Computed values

* gaseous MoCl(CO)4, name: tetracarbonylchloromolybdenum: ωB97X-D3(BJ) distance between Mo and Cl 2.339 Å, shortest distance from the central molybdenum atom to a ligand carbon atom 1.988 Å, largest Mo–C separation between centre and ligand 2.110 Å, minimum C-Mo-C angle 84 deg, largest C–Mo–C bond angle 179 deg, smallest C–Mo–Cl bond angle 89 deg
* reactant-complex minimum on the gas-phase potential energy surface for the silylation MoCl₄ + SiH₄ → Mo(SiH₃)Cl₃ + HCl, in the S = 1 spin state: ωB97X-D3(BJ) r_Mo–Cl (bond cleaved in the reaction) 2.23 Å, Mo–Cl Mayer BO (bond cleaved in the reaction) 1.10, r_H–Si (bond cleaved in the reaction) 1.51 Å, H–Si Mayer BO (bond cleaved in the reaction) 0.69, Mo–Si separation for the bond created by the reaction 3.17 Å, Mayer bond order of the Mo–Si bond formed in the reaction 0.19
* the gas-phase silylation MoCl5 + SiH2Cl2 → Mo(SiHCl2)Cl4 + HCl: ωB97X-D3(BJ) bond length r(Mo–Cl) (reactant 1, reacting bond) 2.28 Å, Mayer bond index for the Mo-Cl bond that reacts in the first reactant 1.13, q_Hirshfeld(Mo) in the first reactant 0.65 e, reacting H-Si bond distance in reactant 2 1.47 Å, Mayer's bond order for the reacting hydrogen-silicon bond in the second-listed reactant 0.94
* entrance-channel complex of the gas-phase MoCl₄ + CH₃OH → Mo(CH₃O)Cl₃ + HCl protolysis, in the S = 1 spin state: ωB97X-D3(BJ) r_Mo–Cl (bond cleaved in the reaction) 2.25 Å, Mo–Cl Mayer BO (bond cleaved in the reaction) 1.03, r_H–O (bond cleaved in the reaction) 0.97 Å, H–O Mayer BO (bond cleaved in the reaction) 0.94, Mo–O separation for the bond created by the reaction 2.26 Å, Mayer bond order of the Mo–O bond formed in the reaction 0.28
* homogeneous gas reaction in which MoI₄ and Al(CH₃)₂Cl swap ligands to yield MoClI₃ and Al(CH₃)₂I: ωB97X-D3(BJ) length of the new molybdenum–chlorine bond in the first reaction product 2.22 Å, first-product Mayer bond order for the newly created Mo–Cl bond 1.13, Hirshfeld charge q(Mo) in the first product 0.41 e, d(Al–I) of the new bond in the second product 2.47 Å, Al–I Mayer bond order in the second product (new bond) 1.13, Al Hirshfeld charge (product 2) 0.53 e
* protolysis transition state (MoCl₄ + CH₃CH(CH₃)OH → Mo(CH₃CH(CH₃)O)Cl₃ + HCl, gas phase), reaction path with spin multiplicity 3: ωB97X-D3(BJ) length of the Mo-Cl bond being cleaved 2.60 Å, MBO of the breaking Mo–Cl bond 0.51, length of the H-O bond being cleaved 1.33 Å, MBO of the breaking H–O bond 0.28, r_Mo–O (forming bond) 1.92 Å, Mayer bond order of the forming Mo-O bond 0.77
* the gas-phase reaction MoCl5 + SiH3OSiOSiH3 → Mo(SiCl(OSiH3)2)Cl4, second reactant: a molecular model of a twofold Si, which is a silylene; surface modeled: silica: ωB97X-D3(BJ) (remark: the new group bends back onto the metal, which a surface may not allow) d(Mo–Cl) of the broken bond in the product 2.78 Å, Mayer bond order of the broken Mo-Cl bond in the product 0.34, r(Mo–Si) for the bond formed in the product 2.50 Å, Mayer's bond order for the new molybdenum-silicon bond in the reaction product 0.85, r(Si–Cl) for the bond formed in the product 2.08 Å, Mayer's bond order for the new silicon-chlorine bond in the reaction product 0.97
* gas-phase silyl-transfer TS leading from the reactants MoOCl₃ and SiHCl₃ to the products MoO(SiCl₃)Cl₂ and HCl, S = 1/2 pathway: ωB97X-D3(BJ) length of the Mo-Cl bond being cleaved 2.46 Å, MBO of the breaking Mo–Cl bond 0.65, length of the H-Si bond being cleaved 1.95 Å, MBO of the breaking H–Si bond 0.17, r_Mo–Si (forming bond) 2.68 Å, Mayer bond order of the forming Mo-Si bond 0.70
* homogeneous gas reaction in which MoO₂I₂ and AlCl₃ swap ligands to yield MoO₂ClI and AlCl₂I: ωB97X-D3(BJ) length of the new molybdenum–chlorine bond in the first reaction product 2.24 Å, first-product Mayer bond order for the newly created Mo–Cl bond 1.00, Hirshfeld charge q(Mo) in the first product 0.82 e
* transition state of the gas-phase reaction MoCl5 + cyclo[NHSiH2NHSiH2] → Mo(cyclo[NSiH2NHSiH2])Cl4 + HCl, doublet path; second reactant: a molecular model of a silazane ring of two Si; surface modeled: silicon nitride: ωB97X-D3(BJ) length of the Mo-Cl bond being cleaved 2.72 Å, MBO of the breaking Mo–Cl bond 0.55, length of the H-N bond being cleaved 1.42 Å, MBO of the breaking H–N bond 0.20, r_Mo–N (forming bond) 1.96 Å, Mayer bond order of the forming Mo-N bond 0.84
* the gas-phase reaction MoOCl4 + B(OH)(OSiH3)2 → MoO(OB(OSiH3)2)Cl3 + HCl, second reactant: a molecular model of boron's hydroxyl; surface modeled: silica: ωB97X-D3(BJ) bond length r(Mo–Cl) (reactant 1, reacting bond) 2.27 Å, Mayer bond index for the Mo-Cl bond that reacts in the first reactant 1.09, q_Hirshfeld(Mo) in the first reactant 0.82 e, reacting H-O bond distance in reactant 2 0.96 Å, Mayer's bond order for the reacting hydrogen-oxygen bond in the second-listed reactant 0.91
* gas-phase reaction MoCl5 + Si(OCH3)(OSiH3)3 → Mo(OSi(OSiH3)3)Cl4 + CH3Cl, second reactant: a molecular model of a methoxy group; surface modeled: silica: ωB97X-D3(BJ) bond length r(Mo–Cl) (reactant 1, reacting bond) 2.28 Å, Mayer bond index for the Mo-Cl bond that reacts in the first reactant 1.13, q_Hirshfeld(Mo) in the first reactant 0.65 e, reacting C-O bond distance in reactant 2 1.42 Å, Mayer's bond order for the reacting carbon-oxygen bond in the second-listed reactant 0.87, q_Hirshfeld(C) in reactant 2 -0.02 e